Relaxed structures from a DFT study of these cases:
- S on Si's site with added H near the interface of HfO2/SiO2 on Si0.75Ge0.25(001) strained to Si
- S on Si's site near the interface of HfO2/SiO2 on Si0.75Ge0.25(001) strained to Si

They can include metastable forms and reference structures, such as a clean host or a free molecule. Learned potentials proposed many of the starting structures, and made any amorphous part.

A periodic cell (Ge22H4Hf33O130SSi99, charge +1, net moment 1 μB), relaxed in r2SCAN:
289
Lattice="10.8885 0 0 0 10.8885 0 1.0626 -0.3853 38.1647" pbc="T T T"
O 2.863 2.792 0.098
O 8.329 8.164 0.144
Si 4.07 3.89 0.212
Si 9.496 9.297 0.19
Si 1.614 1.775 0.325
Si 2.021 7.085 0.284
Si 4.093 9.419 0.273
Si 7.225 7.005 0.396
Si 7.526 1.832 0.478
Si 9.168 3.602 0.479
Ge 2.853 0.086 1.539
Si 0.268 8.17 1.492
Si 8.542 0.084 1.627
Si 5.704 2.811 1.603
Si 3.098 5.537 1.63
Ge 5.61 8.209 1.624
Ge 8.329 5.418 1.73
Ge 0.089 2.784 1.763
Si 4.322 1.41 2.929
Ge 1.583 4.243 2.985
Si 9.834 6.822 2.954
Si 1.543 9.552 2.965
Ge 7.043 9.647 2.957
Si 6.944 4.125 3.134
Si 4.359 6.837 3.104
Si 9.789 1.323 3.171
Ge 2.957 2.769 4.347
Ge 8.429 8.197 4.335
Si 5.643 0.079 4.364
Si 8.376 2.748 4.425
Si 0.232 5.541 4.425
Si 2.936 8.23 4.363
Si 0.283 -0.013 4.465
Si 5.678 5.511 4.511
Si 7.01 1.398 5.749
Si 1.614 1.401 5.796
Si 4.285 4.138 5.773
Si 9.772 4.131 5.773
Si 1.592 6.884 5.752
Si 7.07 6.877 5.817
Si 9.767 9.549 5.77
Si 4.309 9.588 5.753
Ge 8.395 0.042 7.138
Ge 5.635 2.744 7.13
Si 2.979 0.064 7.157
Si 0.248 2.769 7.161
Ge 2.94 5.514 7.154
Si 8.446 5.515 7.152
Ge 0.205 8.177 7.167
Si 5.688 8.256 7.155
Si 9.788 1.395 8.532
Ge 7.033 4.153 8.503
Si 4.337 6.883 8.518
Ge 1.585 9.593 8.548
Si 4.312 1.393 8.563
Si 1.587 4.141 8.556
Si 9.749 6.83 8.599
Si 7.044 9.589 8.57
Si 11.081 0.036 9.943
Si 5.678 0.061 9.943
Si 2.98 2.789 9.904
Ge 8.405 2.758 9.923
Si 11.129 5.479 9.946
Si 5.701 5.554 9.881
Si 8.39 8.227 9.941
Ge 2.986 8.208 9.961
Si 1.616 1.403 11.194
Si 4.34 4.233 11.236
Si 7.055 1.383 11.341
Si 9.752 4.133 11.284
Si 1.585 6.831 11.33
Si 7.015 6.878 11.287
Si 4.391 9.58 11.317
Si 9.692 9.592 11.367
Ge 3.04 0.132 12.597
Ge 11.063 2.648 12.561
S 5.721 2.88 12.592
Si 2.985 5.508 12.711
Ge 8.378 5.512 12.658
Si 11.116 8.218 12.694
Si 8.275 -0.014 12.849
Ge 5.674 8.181 12.768
Ge 1.597 4.025 13.901
Si 1.681 9.605 13.915
Si 9.772 1.283 14.066
Si 7.006 4.121 14.071
Si 9.786 6.849 14.08
Si 4.213 6.883 14.19
Si 4.288 1.168 14.364
Ge 7 9.471 14.406
Si 10.92 5.176 15.226
Si 0.531 0.156 15.334
Si 2.622 2.468 15.314
Si 8.688 2.91 15.293
Si 5.793 5.708 15.431
Si 3.213 8.677 15.424
Si 8.255 7.763 15.629
Si 5.035 10.244 15.601
O 9.741 4.105 15.715
O 1.461 1.419 15.8
O 7.106 6.609 15.8
H 0.757 5.752 16.374
O 8.109 2.196 16.631
O 3.021 3.323 16.621
O 11.151 10.196 16.71
O 5.113 5.358 16.861
O 2.385 8.541 16.856
H 5.332 10.598 17.016
O 8.84 8.014 17.137
Si 1.219 9.318 17.714
O 6.433 3.506 18.065
Si 7.825 2.684 18.16
Si 2.561 3.373 18.175
O 9.996 5.876 18.166
O 1.034 3.957 18.261
Si 5.294 4.628 18.297
Si 9.727 7.457 18.397
O 11.145 8.235 18.42
O 9.201 3.432 18.622
O 2.663 1.885 18.765
O 3.801 4.222 18.817
Si 10.464 4.462 18.835
O 1.942 10.246 18.818
O 7.441 1.444 19.09
O 5.944 5.566 19.441
Si 2.041 0.728 19.697
O 8.939 7.699 19.811
O 11.422 1.236 20.045
O 6.638 10.04 20.136
Si 7.504 0.514 20.407
O 10.682 4.71 20.398
O 9.099 0.228 20.598
O 2.902 0.528 21.038
Si 6.374 5.174 20.965
Si 10.36 1.002 21.22
O 7.812 4.499 21.219
Si 9.165 7.968 21.405
Hf 5.975 8.779 21.486
O 5.264 4.143 21.58
O 6.376 6.644 21.668
O 10.352 8.921 21.728
O 7.04 1.196 21.787
O 3.227 5.73 21.819
Hf 9.68 4.432 22.018
O 4.125 8.201 22.024
O 10.008 2.391 22.054
O 9.291 6.556 22.25
O 7.836 8.562 22.235
O 2.841 3.11 22.314
Si 3.87 4.339 22.346
O 1.528 7.67 22.306
O 11.011 0.249 22.5
Si 2.992 7.159 22.526
O 5.36 10.262 22.735
Hf 3.132 1.006 22.953
O 11.271 4.789 23.306
Hf 0.671 9.204 23.282
O 2.56 9.926 23.448
Hf 7.559 6.624 23.511
Hf 6.559 0.831 23.689
O 4.885 1.938 23.74
O 1.569 1.788 23.884
O 3.821 4.574 24.003
O 6.45 4.988 23.973
Hf 10.416 1.511 24.126
O 8.839 4.841 24.113
O 8.389 1.961 24.154
O 3.328 7.185 24.201
O 5.855 7.599 24.196
Hf 1.826 3.804 24.332
Hf 4.414 9.176 24.292
O 11.444 7.803 24.818
Hf 10.413 6.009 24.898
O 10.619 10.575 24.896
O 8.717 7.434 24.952
O 6.201 10.13 25.046
Hf 5.016 5.899 25.141
O 3.695 0.314 25.207
Hf 7.479 3.583 25.173
O 10.983 3.049 25.416
O 1.364 5.456 25.624
O 6.563 1.651 25.698
Hf 4.523 2.177 25.878
O 2.698 2.987 26.054
O 5.566 3.989 26.085
Hf 2.137 7.294 26.17
O 3.697 8.75 26.189
O 6.685 6.248 26.474
O 3.741 6.002 26.666
O 8.584 9.75 26.68
O 9.776 5.973 26.771
Hf 6.799 -0.266 26.914
Hf 8.281 7.568 26.947
O 1.438 0.755 27.009
O 1.263 9.098 27.025
Hf 10.502 10.397 26.952
O 7.978 3.736 27.061
Hf 3 10.453 27.062
O 9.907 1.432 27.188
Hf 0.923 2.695 27.318
O 4.673 0.868 27.505
O 6.479 8.792 27.712
Hf 6.495 4.898 28.05
O 1.925 6.88 28.228
O 9.958 7.927 28.178
O 7.249 1.113 28.344
O 10.373 3.892 28.36
Hf 8.86 2.474 28.533
O 2.229 3.77 28.477
O 4.891 3.649 28.612
Hf 3.364 5.453 28.652
O 8.008 6.155 28.706
Hf 9.941 5.835 28.91
O 5.21 6.37 29.004
O 2.756 9.698 29.02
O 10.605 10.315 29.035
Hf 0.82 8.493 29.134
Hf 5.584 1.861 29.359
O 0.912 1.849 29.507
Hf 5.756 8.309 29.547
O 7.287 3.452 29.559
O 5.393 10.462 29.811
O 3.717 1.487 30.056
O 11.053 6.922 30.274
O 9.262 1.861 30.43
Hf 2.346 2.95 30.359
O 2.89 5.096 30.539
O 7.375 8.196 30.525
Hf 10.887 0.473 30.743
Hf 3.59 10.341 30.673
O 9.528 4.648 30.894
O 4.39 8.45 31.044
O 0.916 9.346 31.043
O 5.844 2.483 31.393
Hf 7.918 3.226 31.548
O 1.938 0.843 31.763
O 1.047 3.671 31.813
Si 10.568 4.489 32.111
Si 7.702 8.395 32.094
O 3.495 3.366 32.228
O 7.067 4.913 32.23
Hf 11.155 7.852 32.292
O 9.873 0.08 32.438
O 2.385 7.196 32.419
O 9.163 7.834 32.367
O 7.452 9.941 32.474
Hf 2.505 5.169 32.614
Si 4.826 2.585 32.668
O 7.799 1.697 32.796
O 11.225 5.798 32.78
O 6.49 7.578 32.908
O 3.206 9.824 32.857
Si 8.4 0.234 33.08
Si 2.743 0.462 33.148
O 4.255 1.107 33.053
O 4.717 5.928 33.1
Hf 4.048 7.937 33.11
O 9.749 3.574 33.215
Si 6.367 5.925 33.241
O 5.439 3.31 33.998
O 11.203 8.709 34.086
O 1.925 0.772 34.471
O 2.427 5.18 34.583
O 8.258 0.054 34.708
O 7.183 5.832 34.657
Si 9.974 3.427 34.87
O 3.411 7.598 34.975
O 11.502 2.878 35.217
O 8.787 2.501 35.425
O 9.636 4.906 35.419
O 9.26 7.466 35.403
O 3.486 2.543 35.492
Si 5.113 2.794 35.523
Si 10.761 8.131 35.514
Si 1.954 1.96 35.581
Si 8.489 6.055 35.605
Si 2.435 6.437 35.594
Si 7.802 1.234 35.709
O 6.19 1.562 35.676
O 11.82 6.971 35.899
O 5.452 3.797 36.773
O 10.821 9.217 36.761
O 1.864 1.279 37.054
O 2.857 5.871 37.07
O 7.882 5.987 37.117
O 8.125 0.774 37.221
H 5.811 9.61 37.236
H 10.743 3.667 37.337
O 4.039 7.937 37.969

A periodic cell (Ge22H4Hf33O130SSi99, charge +1, net moment 1 μB), relaxed in r2SCAN:
289
Lattice="10.8885 0 0 0 10.8885 0 1.0626 -0.3853 38.1647" pbc="T T T"
O 2.82 2.755 0.098
O 8.287 8.129 0.147
Si 4.029 3.849 0.22
Si 9.457 9.258 0.197
Si 1.57 1.738 0.319
Si 1.976 7.04 0.284
Si 4.045 9.379 0.272
Si 7.184 6.968 0.395
Si 7.481 1.789 0.476
Si 9.118 3.56 0.48
Ge 2.798 0.043 1.532
Si 0.219 8.117 1.493
Si 8.491 0.039 1.627
Si 5.652 2.753 1.603
Si 3.048 5.492 1.632
Ge 5.561 8.165 1.62
Ge 8.274 5.374 1.73
Ge 10.927 2.738 1.757
Si 4.263 1.355 2.93
Ge 1.53 4.197 2.983
Si 9.781 6.773 2.955
Si 1.492 9.504 2.958
Ge 6.992 9.6 2.954
Si 6.886 4.072 3.125
Si 4.309 6.792 3.101
Si 9.738 1.279 3.167
Ge 2.895 2.717 4.344
Ge 8.37 8.145 4.334
Si 5.581 0.017 4.362
Si 8.315 2.696 4.417
Si 0.174 5.487 4.424
Si 2.881 8.18 4.357
Si 5.62 5.452 4.502
Si 0.225 10.822 4.456
Si 6.943 1.345 5.736
Si 1.535 6.836 5.744
Si 1.547 1.348 5.79
Si 4.222 4.085 5.768
Si 9.703 4.079 5.765
Si 7.013 6.81 5.807
Si 4.254 9.519 5.757
Si 9.71 9.5 5.763
Si 2.925 0.014 7.139
Ge 8.314 -0.023 7.122
Ge 5.58 2.699 7.121
Ge 2.868 5.454 7.147
Si 11.046 2.704 7.15
Si 8.392 5.466 7.154
Ge 11.037 8.128 7.16
Si 5.62 8.155 7.156
Si 4.256 1.344 8.544
Si 9.678 1.342 8.524
Si 1.486 4.091 8.526
Ge 6.972 4.109 8.501
Si 4.27 6.782 8.544
Si 6.982 9.49 8.541
Ge 1.534 9.55 8.53
Si 9.698 6.786 8.6
Si 2.878 2.739 9.847
Si 5.624 -0.033 9.881
Si 10.986 -0.025 9.897
Ge 8.312 2.715 9.944
Si 5.635 5.445 9.934
Ge 2.917 8.145 9.943
Si 11.055 5.423 9.954
Si 8.329 8.159 9.95
Si 1.491 1.377 11.115
Si 4.219 4.092 11.248
Si 6.956 1.27 11.303
Si 9.66 4.101 11.309
Si 1.537 6.774 11.327
Si 6.965 6.802 11.31
Si 4.34 9.516 11.274
Si 9.656 9.533 11.358
Ge 2.893 0.06 12.453
S 5.544 2.612 12.575
Ge 11.041 2.662 12.553
Ge 8.293 5.445 12.739
Si 2.998 5.52 12.714
Si 11.052 8.142 12.7
Si 8.317 0.021 12.812
Ge 5.681 8.192 12.753
Ge 1.539 4.105 13.872
Si 1.612 9.566 13.866
Si 4.224 1.305 13.974
Si 9.765 1.351 14.094
Si 9.695 6.823 14.129
Si 4.253 6.914 14.197
Ge 7.049 9.55 14.335
Si 7.095 4.229 14.426
Si 2.658 2.569 15.202
Si 0.568 0.178 15.292
Si 10.952 5.236 15.286
Si 3.256 8.791 15.338
Si 5.066 10.454 15.349
Si 8.788 2.984 15.439
O 1.68 1.335 15.633
Si 5.838 5.853 15.559
Si 8.246 7.894 15.676
O 9.972 4.046 15.899
O 6.946 6.97 16.002
H 0.886 5.883 16.329
O 3.072 3.313 16.571
H 5.269 0.093 16.727
O 8.256 2.16 16.74
O 11.236 10.294 16.721
O 2.504 8.689 16.814
O 5.073 5.476 16.937
O 8.951 8.124 17.133
Si 1.309 9.39 17.699
O 6.502 3.589 17.972
Si 2.604 3.375 18.133
O 10.068 5.929 18.14
Si 7.87 2.743 18.21
O 1.086 3.985 18.24
Si 5.327 4.657 18.305
Si 9.824 7.516 18.378
O 11.258 8.263 18.372
O 2.686 1.885 18.715
O 9.231 3.509 18.692
O 3.848 4.188 18.807
Si 10.524 4.515 18.83
O 1.998 10.266 18.86
O 7.403 1.568 19.184
O 5.976 5.556 19.474
Si 2.09 0.764 19.706
O 9.033 7.746 19.794
O 0.588 1.282 20.058
O 6.672 10.092 20.151
Si 7.536 0.565 20.439
O 10.754 4.78 20.391
O 9.14 0.29 20.563
O 2.961 0.592 21.044
Si 6.406 5.192 20.998
Si 10.398 1.048 21.217
O 7.85 4.534 21.255
Si 9.215 8.005 21.395
Hf 6.008 8.821 21.493
O 5.299 4.16 21.613
O 6.403 6.675 21.675
O 10.39 8.968 21.73
O 7.107 1.207 21.844
O 3.268 5.763 21.824
Hf 9.739 4.479 22.006
O 4.156 8.237 22.025
O 10.044 2.435 22.055
O 9.336 6.595 22.244
O 7.876 8.59 22.216
O 2.867 3.146 22.336
O 1.56 7.701 22.31
Si 3.9 4.372 22.365
O 11.034 0.287 22.5
Si 3.026 7.192 22.528
O 5.392 10.294 22.752
Hf 3.169 1.042 22.969
O 11.31 4.824 23.312
Hf 0.704 9.239 23.287
O 2.591 9.961 23.449
Hf 7.597 6.653 23.504
Hf 6.59 0.853 23.728
O 4.918 1.971 23.764
O 1.598 1.815 23.895
O 3.847 4.612 24.018
O 6.484 5.024 23.978
Hf 10.442 1.542 24.126
O 8.875 4.873 24.108
O 8.42 1.992 24.177
O 3.359 7.22 24.204
O 5.891 7.632 24.196
Hf 1.857 3.83 24.344
Hf 4.442 9.203 24.3
O 11.474 7.83 24.819
Hf 10.441 6.037 24.905
O 10.643 10.602 24.895
O 8.744 7.46 24.956
Hf 5.051 5.934 25.145
O 6.226 10.148 25.067
O 3.723 0.341 25.219
Hf 7.514 3.616 25.175
O 11.008 3.079 25.42
O 1.39 5.483 25.635
O 6.594 1.674 25.725
Hf 4.554 2.206 25.901
O 2.726 3.01 26.063
O 5.598 4.019 26.083
Hf 2.165 7.319 26.174
O 3.723 8.776 26.197
O 6.708 6.272 26.481
O 3.769 6.028 26.668
O 8.607 9.768 26.69
O 9.796 5.991 26.774
Hf 6.821 -0.253 26.935
O 1.459 0.775 27.008
Hf 8.303 7.586 26.953
O 1.283 9.117 27.031
Hf 10.525 10.42 26.951
O 8.003 3.757 27.068
Hf 3.022 10.475 27.07
O 9.927 1.453 27.191
Hf 0.939 2.713 27.319
O 4.698 0.878 27.518
O 6.503 8.802 27.723
Hf 6.512 4.911 28.049
O 1.949 6.9 28.233
O 9.975 7.938 28.188
O 7.273 1.124 28.363
O 10.393 3.909 28.366
Hf 8.879 2.491 28.539
O 2.244 3.782 28.48
O 4.908 3.649 28.592
Hf 3.378 5.464 28.649
O 8.023 6.167 28.709
Hf 9.954 5.848 28.915
O 5.224 6.373 29.008
O 2.768 9.717 29.029
O 10.62 10.329 29.032
Hf 0.834 8.506 29.139
Hf 5.6 1.874 29.363
O 0.921 1.859 29.505
O 7.295 3.462 29.562
Hf 5.764 8.312 29.55
O 5.411 10.468 29.816
O 3.731 1.498 30.057
O 11.07 6.928 30.279
O 9.276 1.876 30.436
Hf 2.354 2.957 30.358
O 2.909 5.101 30.538
O 7.379 8.183 30.529
Hf 10.896 0.482 30.743
Hf 3.611 10.352 30.678
O 9.528 4.661 30.895
O 4.399 8.456 31.049
O 0.91 9.353 31.048
O 5.846 2.497 31.398
Hf 7.923 3.233 31.551
O 1.943 0.848 31.757
O 1.047 3.682 31.806
Si 10.568 4.495 32.111
Si 7.701 8.391 32.097
O 3.491 3.367 32.231
O 7.064 4.918 32.227
Hf 11.153 7.858 32.295
O 9.873 0.08 32.433
O 2.381 7.203 32.419
O 9.161 7.831 32.372
O 7.45 9.941 32.46
Hf 2.504 5.174 32.607
Si 4.823 2.59 32.669
O 7.797 1.696 32.791
O 11.223 5.803 32.784
O 6.488 7.58 32.915
O 3.206 9.826 32.859
O 4.255 1.107 33.047
Si 8.398 0.232 33.07
Si 2.742 0.464 33.143
O 4.71 5.93 33.092
Hf 4.043 7.94 33.115
O 9.745 3.573 33.209
Si 6.359 5.926 33.238
O 5.427 3.311 34.005
O 11.189 8.706 34.095
O 1.911 0.767 34.459
O 2.422 5.166 34.574
O 8.249 0.043 34.696
O 7.166 5.821 34.656
Si 9.961 3.417 34.866
O 3.404 7.582 34.978
O 11.487 2.871 35.214
O 8.773 2.487 35.417
O 9.621 4.893 35.418
O 9.244 7.449 35.405
O 3.47 2.526 35.492
Si 5.096 2.78 35.524
Si 10.745 8.115 35.516
Si 1.936 1.948 35.575
Si 8.472 6.039 35.604
Si 2.423 6.419 35.589
Si 7.787 1.219 35.697
O 6.175 1.548 35.663
O 11.808 6.955 35.891
O 5.427 3.767 36.787
O 10.795 9.188 36.774
O 1.832 1.255 37.041
O 2.829 5.834 37.063
O 7.854 5.958 37.11
O 8.101 0.747 37.207
H 5.763 9.568 37.234
H 10.69 3.623 37.336
O 3.988 7.898 37.975

A periodic cell (Ge22H4Hf33O130SSi99, charge +2), relaxed in r2SCAN:
289
Lattice="10.8885 0 0 0 10.8885 0 1.0626 -0.3853 38.1647" pbc="T T T"
O 2.832 2.788 0.119
Si 4.043 3.88 0.207
O 8.302 8.158 0.167
Si 9.472 9.288 0.183
Si 1.583 1.767 0.313
Si 1.995 7.071 0.271
Si 4.067 9.41 0.263
Si 7.2 6.994 0.385
Si 7.499 1.821 0.466
Si 9.142 3.592 0.469
Ge 2.822 0.075 1.535
Si 0.242 8.153 1.489
Si 8.513 0.073 1.626
Si 5.674 2.794 1.602
Si 3.067 5.527 1.632
Ge 5.581 8.197 1.624
Ge 8.296 5.4 1.729
Ge 0.055 2.769 1.762
Si 4.285 1.396 2.923
Si 9.799 6.809 2.942
Ge 7.013 9.636 2.95
Ge 1.549 4.23 2.977
Si 1.512 9.539 2.957
Si 6.908 4.11 3.13
Si 4.328 6.826 3.102
Si 9.757 1.31 3.17
Ge 2.917 2.754 4.349
Ge 8.397 8.18 4.336
Si 5.606 0.062 4.363
Si 8.336 2.729 4.422
Si 0.187 5.519 4.423
Si 2.905 8.221 4.361
Si 0.251 -0.033 4.462
Si 5.644 5.495 4.51
Si 6.974 1.377 5.745
Si 1.552 6.871 5.733
Si 1.573 1.382 5.797
Si 4.252 4.117 5.767
Si 9.721 4.113 5.767
Si 7.037 6.857 5.817
Si 9.735 9.533 5.767
Si 4.275 9.575 5.753
Ge 8.351 0.013 7.138
Ge 5.601 2.728 7.132
Ge 2.893 5.492 7.141
Si 2.956 0.057 7.159
Si 11.07 2.74 7.156
Si 8.405 5.491 7.162
Si 5.654 8.233 7.155
Ge 11.062 8.156 7.167
Si 9.709 1.38 8.543
Si 1.508 4.135 8.516
Ge 6.982 4.134 8.517
Si 4.281 6.865 8.5
Ge 1.549 9.591 8.532
Si 4.285 1.39 8.574
Si 9.708 6.817 8.594
Si 7.005 9.566 8.578
Si 11.028 0.015 9.923
Si 2.906 2.794 9.869
Si 5.637 5.528 9.898
Si 11.077 5.455 9.943
Ge 2.946 8.194 9.944
Si 5.654 0.047 9.956
Ge 8.328 2.737 9.97
Si 8.353 8.195 9.95
Si 1.552 1.402 11.15
Si 4.134 4.315 11.153
Si 9.71 4.109 11.293
Si 1.557 6.807 11.301
Si 6.978 6.837 11.297
Si 4.37 9.544 11.294
Si 7.06 1.278 11.429
Si 9.702 9.536 11.357
Ge 2.984 0.109 12.51
Ge 11.053 2.652 12.563
Ge 8.314 5.442 12.684
Si 2.954 5.55 12.732
Si 11.103 8.163 12.684
Ge 5.679 8.184 12.764
Si 8.368 -0.071 12.865
S 5.759 2.591 12.918
Ge 1.553 4.069 13.894
Si 1.665 9.58 13.881
Si 4.317 1.261 14.146
Si 9.802 1.301 14.095
Si 9.744 6.815 14.082
Si 7.016 4.058 14.216
Si 4.229 6.919 14.199
Ge 7.035 9.469 14.389
Si 2.682 2.548 15.246
Si 0.591 0.162 15.313
Si 10.919 5.196 15.268
Si 8.737 2.902 15.383
Si 3.251 8.76 15.398
Si 5.774 5.714 15.472
Si 5.084 10.369 15.482
Si 8.25 7.758 15.644
O 1.69 1.323 15.668
O 9.812 4.078 15.798
O 7.1 6.607 15.804
H 0.802 5.815 16.361
O 3.062 3.327 16.596
O 8.19 2.132 16.698
O 11.214 10.263 16.717
O 2.455 8.63 16.839
H 5.328 -0.054 16.875
O 5.072 5.418 16.895
O 8.861 8.013 17.13
Si 1.264 9.355 17.72
O 6.485 3.564 17.959
Si 7.846 2.705 18.194
Si 2.587 3.361 18.16
O 1.064 3.958 18.237
O 10.036 5.881 18.151
Si 5.317 4.635 18.301
Si 9.766 7.461 18.39
O 11.186 8.237 18.358
O 9.225 3.45 18.646
O 2.672 1.862 18.717
O 3.837 4.182 18.814
Si 10.5 4.471 18.843
O 1.959 10.244 18.86
O 7.377 1.526 19.156
O 5.97 5.551 19.448
Si 2.067 0.743 19.715
O 8.983 7.713 19.796
O 0.567 1.27 20.056
O 6.653 10.065 20.142
Si 7.514 0.538 20.43
O 10.728 4.73 20.396
O 9.121 0.275 20.546
O 2.942 0.565 21.042
Si 6.396 5.184 20.983
Si 10.373 1.03 21.216
O 7.837 4.513 21.22
Si 9.191 7.987 21.397
Hf 5.989 8.806 21.502
O 5.284 4.155 21.591
O 6.397 6.664 21.66
O 10.379 8.944 21.703
O 7.086 1.19 21.829
O 3.248 5.746 21.816
Hf 9.709 4.456 22.021
O 4.136 8.219 22.002
O 10.019 2.415 22.051
O 9.314 6.576 22.24
O 7.863 8.581 22.223
O 2.861 3.126 22.323
O 1.543 7.684 22.301
Si 3.888 4.358 22.355
O 11.003 0.265 22.496
Si 3.009 7.177 22.519
O 5.365 10.286 22.748
Hf 3.158 1.026 22.97
O 11.293 4.809 23.305
Hf 0.685 9.22 23.276
O 2.571 9.944 23.443
Hf 7.58 6.647 23.508
Hf 6.575 0.841 23.722
O 4.906 1.962 23.758
O 1.58 1.802 23.88
O 3.834 4.599 24.008
O 6.469 5.014 23.969
Hf 10.427 1.525 24.128
O 8.858 4.858 24.103
O 8.403 1.98 24.168
O 3.346 7.209 24.194
O 5.872 7.625 24.181
Hf 1.843 3.818 24.335
Hf 4.421 9.194 24.3
O 11.459 7.817 24.812
Hf 10.428 6.023 24.902
O 10.631 10.588 24.893
O 8.734 7.45 24.952
Hf 5.034 5.923 25.137
O 6.209 10.139 25.062
O 3.705 0.332 25.207
Hf 7.495 3.603 25.172
O 10.995 3.067 25.414
O 1.378 5.47 25.627
O 6.579 1.664 25.719
Hf 4.54 2.198 25.895
O 2.71 3 26.055
O 5.581 4.01 26.077
Hf 2.149 7.309 26.169
O 3.708 8.766 26.193
O 6.696 6.264 26.471
O 3.756 6.019 26.662
O 8.593 9.761 26.684
O 9.785 5.983 26.771
Hf 6.807 -0.26 26.931
Hf 8.291 7.581 26.949
Hf 10.511 10.412 26.949
O 1.445 0.768 27.007
O 1.269 9.109 27.025
O 7.989 3.749 27.062
Hf 3.006 10.467 27.065
O 9.914 1.446 27.185
Hf 0.927 2.707 27.315
O 4.682 0.873 27.511
O 6.493 8.793 27.718
Hf 6.5 4.908 28.044
O 1.932 6.89 28.227
O 9.964 7.933 28.182
O 7.259 1.119 28.357
O 10.38 3.902 28.363
Hf 8.866 2.485 28.533
O 2.234 3.775 28.477
O 4.897 3.645 28.591
Hf 3.366 5.46 28.644
O 8.012 6.163 28.704
Hf 9.945 5.843 28.91
O 5.214 6.369 29.004
O 2.757 9.708 29.02
O 10.609 10.324 29.032
Hf 0.824 8.502 29.132
Hf 5.589 1.869 29.358
O 0.913 1.855 29.506
Hf 5.76 8.308 29.547
O 7.286 3.46 29.558
O 5.397 10.46 29.808
O 3.723 1.493 30.059
O 11.057 6.929 30.277
O 9.263 1.871 30.433
Hf 2.346 2.954 30.355
O 2.897 5.101 30.536
O 7.376 8.191 30.529
Hf 10.887 0.48 30.74
Hf 3.596 10.346 30.669
O 9.523 4.656 30.896
O 4.391 8.451 31.047
O 0.913 9.353 31.043
O 5.843 2.49 31.395
Hf 7.917 3.231 31.544
O 1.937 0.849 31.761
O 1.044 3.681 31.808
Si 10.565 4.496 32.109
Si 7.699 8.398 32.096
O 3.49 3.37 32.229
O 7.064 4.917 32.231
Hf 11.149 7.857 32.283
O 9.871 0.082 32.437
O 2.379 7.203 32.419
O 9.158 7.839 32.378
O 7.445 9.946 32.469
Hf 2.501 5.176 32.602
Si 4.821 2.591 32.664
O 7.797 1.704 32.802
O 11.22 5.804 32.782
O 6.485 7.583 32.913
O 3.207 9.83 32.859
Si 8.396 0.238 33.072
Si 2.741 0.467 33.143
O 4.252 1.115 33.063
O 4.709 5.932 33.097
Hf 4.044 7.943 33.104
O 9.747 3.577 33.214
Si 6.359 5.93 33.235
O 5.429 3.316 34.001
O 11.2 8.707 34.089
O 1.917 0.774 34.467
O 2.417 5.175 34.577
O 8.252 0.052 34.704
O 7.17 5.831 34.657
Si 9.965 3.427 34.864
O 3.407 7.595 34.979
O 11.49 2.881 35.225
O 8.781 2.5 35.434
O 9.626 4.903 35.426
O 9.252 7.462 35.414
O 3.475 2.539 35.506
Si 5.101 2.792 35.516
Si 10.755 8.124 35.508
Si 1.941 1.961 35.571
Si 8.478 6.051 35.596
Si 2.427 6.433 35.581
Si 7.792 1.233 35.696
O 6.18 1.564 35.678
O 11.816 6.971 35.911
O 5.433 3.789 36.78
O 10.801 9.209 36.765
O 1.84 1.276 37.049
O 2.845 5.856 37.063
O 7.864 5.98 37.112
O 8.104 0.764 37.214
H 5.788 9.601 37.23
H 10.728 3.669 37.338
O 4.01 7.93 37.978
